First-principles data

compound & symmetry & case & functional & result \\
\hline
Ce$_{2}$OsSi & #160 & - & r2SCAN & total magnetic moment per atom 0.00 μB/atom \\
Ni$_{2}$AlO$_{4}$ & #227 & - & r2SCAN & cell volume per atom 9.5 Å^3/atom \\
pyrochlore neodymium ruthenate & - & no spin & r2SCAN & ΔE$_{f}$ -2.28 eV/atom \\
Sc3BO6 & Cmc21 & - & r2SCAN & ion-clamped dielectric constant (r²SCAN) 4.25 \\
Ni$_{3}$Zn & #194 & - & r2SCAN & total magnetic moment per atom 0.38 μB/atom \\
Sc$_{3}$GaO$_{6}$ & #206 & - & HSE06 & total magnetic moment per atom 0.00 μB/atom \\
brannerite-type zinc metavanadate(20$\bar{1}$) & - & - & r2SCAN+rVV10 & specific surface energy 1.04 J m-2 \\
ZnIn$_{2}$GeN$_{4}$ & #121 & - & HSE06 & cell volume per atom 13.3 Å^3/atom \\
Ag2Al2Te3Se & C2 & - & HSE06+D3 & theoretical bandgap energy 2.20 eV \\
Sc$_{3}$Co$_{4}$P$_{4}$(001) & #71 & - & r2SCAN & specific surface energy 1.57 J m-2 \\
V$_{6}$FeGa & #200 & - & r2SCAN & total magnetic moment per atom 0.09 μB/atom \\
Er2Te4O11 & C2/c & - & r2SCAN, of the electrons alone, at long wavelengths & refractive index anisotropy (Δn) 0.286; real part of the refractive index 2.104 \\
MoFe$_{31}$Pd$_{32}$ & #139 & - & r2SCAN & theoretical bandgap energy 0.00 eV \\
Bi3TeS6 & P21/m & (100) surface & LDA & E$_{vac}$ − E$_{F}$ 4.44 eV \\
MoCr$_{7}$(11$\bar{2}$3) & #166 & no spin & r2SCAN & specific surface energy 3.63 J m-2 \\
V5SiC2 & I4/mcm & - & LDA & total magnetic moment per atom 0.00 μB/atom \\